First-principles data

compound & space group & system & theory & remark & result \\
\hline
monoclinic hafnium oxide & - & hafnium-site tin next to hafnium-site silicon (Sn_Hf–Si_Hf), charge -2, C1 symmetry & PBEsol at r2SCAN's lattice & the structure may be metastable in r2SCAN & average distance between the defect Si atom and 3 neighboring O atoms 1.663 Å \\
a-InGaZnO4 at a low density of 5.24 g/cm³ & - & O atom (of a hydroxyl; neighbours Zn at 1.95 Å (which has 4 O), Zn at 2.07 Å (4 O), In at 2.35 Å (6 O); H at 0.969 Å; 0.97 Å from the defect) at interstitial H (charge +1; as a hydroxyl; nearest metals Zn at 2.4 Å, Zn at 2.5 Å, In at 2.7 Å, Ga at 3.5 Å and In at 3.6 Å), 1 eV broadening, energy scale calibrated to ZnO's measured peak & r2SCAN with half a core hole & not checked against measurements; a learned potential made the glass & O K-edge XAS peak cross-section (1st of 3 peaks) 1.46 Mb; cross section at the 2nd of 3 maxima in the O K-edge NEXAFS 0.58 Mb; O K-edge XAS peak height (absolute cross section, 3rd of 3 peaks) 0.42 Mb \\
reaction Si(CH3)3(NHSiH3) + H3PO4 → Si(CH3)3(OP(O)(OH)2) + SiH3(NH2) in aqueous solution & - & undissociated molecules at 1 mol/L in pure water, no explicit solvent & ωB97M-V/C-PCM//B3LYP-D4 & checked against only a few measurements & change in Gibbs energy on reaction at 25 °C -50.7 kJ mol⁻¹ \\
SiC & P63mc & B on C's site at the Si core of the basal 90° Shockley partial, 4H polytype, Burgers vector 1/3⟨1-100⟩, line along ⟨11-20⟩, glide plane (0001), core structure: glide set, with the single-period reconstruction, one defect per 12.3 Å of line & r²SCAN & - & nearest-neighbour distance of B in the bulk, charge state -1 1.91 Å; q_Löwdin(B), bulk, defect charge -1 -1.15 e \\
Si (silicon) & - & substitutional gold (Au_Si), charge 0, spin 1/2, about C1 symmetry, nucleus: Si with 4 Si at 2.35 to 2.36 Å, 3.81 Å from the atom with the most spin & HSE & not the lowest state that a search found; the ground state is unsure; the isotropic part lacks core polarization & smallest-magnitude principal value of the ²⁹Si hyperfine tensor -15.2 MHz; ²⁹Si principal hyperfine coupling constant (intermediate in magnitude) -15.8 MHz; largest-magnitude principal value of the ²⁹Si hyperfine tensor -29.4 MHz \\
amorphous SiO2 film surface with an areal OH density of 4.1/nm² & - & reaction O-H* + SiMe3(NEt2) → O-SiMe3* + HNEt2 (SiMe3(NEt2) = (diethylamino)trimethylsilane), 1.45 nm² cell, gas at 10 Pa & transition-state theory on HSE06-D3(BJ)//r2SCAN+rVV10 & r2SCAN+rVV10 missed its lab check on sticking probabilities; one patch of a glass that a learned potential made; the reference surface relaxed to a lower form; the slab has a lower form & log10 of the back-reaction rate constant in s⁻¹ at 250 °C 0.6; log10 of the reactive uptake coefficient at 250 °C -2.3 \\
[RuO3(OH)2]²⁻ anion in water & - & trigonal bipyramidal, triplet & ωB97M-V/SMD//B3LYP-D4 with no outer waters & - & highest occupied MO energy -8.735 eV; E_LUMO (possibly a diffuse state) -0.269 eV; ΔG_solv (implicit solvent) -935.0 kJ mol⁻¹; dipole moment μ about the centre of mass 3.68 D \\
Ru (0001), bare & - & tetrakis(ethylmethylamido)hafnium adsorbed on a full inhibitor layer of bis(dimethylamino)dimethylsilane (bound by SiMe2(NMe2)2 → SiC6H17N2* + ½ H2; 1.9 per nm²), 1.57 nm² cell & r2SCAN+rVV10 & - & minimum interatomic distance between Hf of the adsorbed molecule and H of the inhibitor layer 3.20 Å; z-position of the precursor Hf relative to the top heavy atom of the undisturbed layer 2.5 Å; net QTAIM (Bader) charge of the adsorbed species 0.00 e \\
CH4 adsorbed on Al-terminated RuAl(100) precovered with 5.6 CH3 per nm² & - & 1.07 nm² cell & RPBE//rev-vdW-DF2 & the same calculation in rev-vdW-DF2 missed its lab check on clean surfaces & adsorption energy ΔE_ads (exothermic negative) 0.11 eV; shift in adsorption energy vs. the clean surface (positive if weaker) 0.08 eV \\
non-crystalline In–Ga–Zn oxide with [In]:[Ga]:[Zn] = 2:1:2 & - & O atom (bonded to 1 In and 3 Zn at 1.91 to 2.22 Å), defect-free, quenched sample 1 & LAK on r2SCAN geometries & such values missed their lab check; a learned potential made the glass & ¹⁷O NMR quadrupolar coupling parameter C_Q 1.61 MHz \\
gaseous GeCl3(SMe) & - & name: trichloro(methanethiolato)germane & ωB97M-V//ωB97X-D3(BJ) & - & cation energy change on optimisation from the neutral molecule's geometry -0.40 eV; change in anion energy upon geometry optimization from the neutral structure -1.31 eV \\
cubic TiN (titanium nitride) & Fm-3m, #225 & free-standing 0.61 nm thick (111) film, 5 atomic layers, both faces Ti-terminated, 300 K, current along [10-1] & PBEsol on rescaled r2SCAN geometries & not checked against measurements & conductance per unit width in the ballistic limit 5.60 G₀/nm; ballistic Landauer conductance per cross-sectional area G/A 0.715 ×10¹⁵ S/m²; specific ballistic conductance (G/A) divided by its bulk value 0.563; conductivity relative to bulk at the same constant relaxation time 0.219; G↑/(G↑ + G↓) in the ballistic limit (↑ = majority spin) 29 % \\
hafnon (hafnium silicate) & - & hafnium-site vacancy (V_Hf), net spin 1 μB at charge -1 and 0 μB at charge -2 & r²SCAN & one charge is never the lowest (negative U); such values missed their lab check & effective phonon energy ħΩ in charge state -1, along the -1/-2 configuration coordinate 28 meV; ΔE_rel at q = -2, initial geometry q = -1 0.86 eV; Huang–Rhys factor for lattice relaxation after the charge-state change -1 → -2, evaluated in charge state -2 18; effective phonon energy ħΩ in charge state -2, along the -1/-2 configuration coordinate 38 meV; free-to-bound emission linewidth at 0 K (electron capture in charge state -1) 0.54 eV \\
amorphous Al2O3 film surface with an areal OH density of 7.2/nm² & - & N,N-dimethylaniline adsorbed, 1.11 nm² cell & transition-state theory on r2SCAN+rVV10 & not checked against measurements; one patch of a glass that a learned potential made; the slab has a lower form & Ea(molecular desorption, 250 °C) in the Arrhenius rate law 1.26 eV; log10(ν_des / s⁻¹) for desorption of the intact molecule at 250 °C 19.3; decadic logarithm of the molecular desorption rate constant in s⁻¹ at 150 °C 4.3; decadic logarithm of the molecular desorption rate constant in s⁻¹ at 250 °C 7.2; decadic logarithm of the molecular desorption rate constant in s⁻¹ at 350 °C 9.1; decadic logarithm of the molecular desorption rate constant in s⁻¹ at 450 °C 10.5 \\
F at the coincidence interface of Rh(111) with N-terminated WC-type TaN(0001) & - & one solute atom per 1.00 nm², matched at 16:13 surface cells, rotated by 13.9°, TaN strained by 1.5% and 1.5% & r²SCAN & this method missed its lab check; an idealized interface, with no sites tried inside the TaN; the fracture surfaces are metastable; the host has moments that may be an artifact & solute-induced change in the work of separation per solute atom in the Rice-Wang model, solute on the Rh side after fracture (negative = embrittling) -1.93 eV; Δ(2γ_int), solute on the Rh fracture surface -0.31 J m⁻² \\
NiAl & Pm-3m & Mg on Al's site & PBEsol + defect scattering theory & not checked against measurements & specific residual resistivity (dilute limit) 0.765 μΩ cm per at.% \\